Computed values

Compound  Case  Functional  Nearest-neighbor Sc-Al distance from the antisite atom [Å]  Minimum Sc-Sc interatomic distance measured from the antisite atom [Å]  Sc antisite Bader charge [e]  Hirshfeld spin moment of the Sc antisite atom [μB]  Atomic volume of the Sc antisite from Voronoi tessellation [Å³]
Sc on the Al sublattice at the Σ5 (310)[001] symmetric tilt GB of Cu3Au-type Al3Sc  ground-state site, a single antisite atom per 1.06 nm²  DFT-r2SCAN  2.72  3.13  1.13  0.00  17.8